DFT results

crystal; case; theory; remark; shortest bond length Mo-Mo [Å]; longest bond length Mo-Mo [Å]; bond length Mo-C (to the adsorbate) [Å]; bond length Mo-Si (to the adsorbate) [Å]
adsorbate-free Mo(110); "surface Mo atom (bonded to 10 Mo, and to C and Si of the adsorbate; 0.1 Å above the adsorbate-free surface's top heavy atom) beside reacted SiMe3(NMe2) (split into C4H12NSi (on Mo) and CH3 (on Mo)), adsorbate coverage of 0.89 per nm²"; r²SCAN+rVV10; other products may be lower; 2.72; 3.21; 2.48; 2.69